Calculated properties

| formula | space group | system | theory | density of states within about 0.4 eV of the Fermi level [states/eV per atom] |
|---|---|---|---|---|
| Ca<sub>2</sub>Au<sub>3</sub>Ga<sub>4</sub>Al | P-4m2 | neutral O interstitial (O<sub>i</sub>), 30-atom supercell | BEEF-vdW | 0.402 |